DFT results

ZrTiO4 (P21/m), at 6 GPa; LDA (remark: doubtful: the cell's symmetry or starting geometry may have kept it from a lower structure); mean electron mass: 0.99 m_e
tetragonal SnSi<sub>3</sub>Ge<sub>4</sub> (P-4m2, no. 115), +0.8% uniaxial deformation along [001]; r2SCAN; mean electron mass: 0.29 m_e
La2ZnTiO6 (R-3), -1% biaxial strain in the (0001) plane; PBEsol (remark: doubtful); mean electron mass: 3.25 m_e
Mo<sub>2</sub>SSe<sub>3</sub>, freestanding sheet, in-plane strain: -1.6%, biaxial; LDA (remark: doubtful); mean electron mass: 0.79 m_e
tetragonal lead scandium tantalate (Pb<sub>2</sub>ScTaO<sub>6</sub>) (P4/mmm, no. 123), at p = 2 GPa; r2SCAN (remark: doubtful); mean electron mass: 0.47 m_e
otavite (cadmium carbonate) (R-3c, no. 167), +0.75% isotropic strain within the (10-10) plane; r2SCAN; mean electron mass: 0.57 m_e
monoclinic GeSi<sub>2</sub> (Cm, no. 8), at p = 4 GPa; AM05 (remark: doubtful); mean electron mass: 0.28 m_e
α-SnCN<sub>2</sub>H<sub>5</sub>I<sub>3</sub> (Amm2, no. 38), +3% uniaxial deformation along [010]; LDA; mean electron mass: 0.09 m_e
LaInSeTe (R3m); PBEsol; mean electron mass: 0.68 m_e
ScLuAl2O6 (I-42m); PBEsol; mean electron mass: 1.17 m_e
rhombohedral AuCuI<sub>2</sub> (R3m, no. 160); PBEsol (remark: doubtful: the gap is so narrow that the bands may be inverted); mean electron mass: 0.05 m_e
trigonal W<sub>3</sub>MoSSe<sub>7</sub> (P3m1, no. 156), +2% (0001) biaxial strain, out-of-plane dimension fixed; rev-vdW-DF2; mean electron mass: 0.47 m_e
half-Heusler ZrCoSb (F-43m, no. 216), constrained to the ZrCoBi lattice; PBEsol; mean electron mass: 1.75 m_e
tetragonal TiWO<sub>5</sub> (I4mm, no. 107), constrained to the HfWO<sub>5</sub> lattice; PBE (remark: doubtful); mean electron mass: 0.39 m_e
Bi2Sb4Te9, sheet, -2% biaxial strain in its plane; rSCAN; mean electron mass: 0.11 m_e
AgGaBr<sub>4</sub>, freestanding sheet; PBE; mean electron mass: 0.68 m_e
Na2TaNbO6 (Pmm2), at 9 GPa; LAK (remark: doubtful); mean electron mass: 0.48 m_e
ZrPtS4 (P2/m), -3% uniaxial strain along [010]; PBEsol (remark: doubtful); mean electron mass: 0.41 m_e
rhombohedral lanthanum aluminate, +3% isotropic strain within the (11-20) plane; TPSS; mean electron mass: 0.53 m_e
triclinic LuAgV<sub>4</sub>O<sub>12</sub> (P-1, no. 2), -1% isotropic strain within the (001) plane; PBEsol (remark: doubtful); mean electron mass: 2.91 m_e
hexagonal MoSSe (P6<sub>3</sub>mc, no. 186), +1.6% uniaxial deformation along [1-100]; GFN1-xTB (tight binding) (remark: doubtful: it relaxed to a cell whose proportions differ from the given one's by over 8%); mean electron mass: 0.87 m_e
monoclinic NaOH (P21/m), +0.75% biaxial strain in the (010) plane; PBE; mean electron mass: 0.48 m_e
orthorhombic Sr<sub>2</sub>HfZrO<sub>6</sub> (Pmna, no. 53); PBE; mean electron mass: 0.61 m_e
Na6O2BrI (P4/mmm), +1% biaxial strain in the (100) plane, other dimensions held; PBE+D4; mean electron mass: 0.28 m_e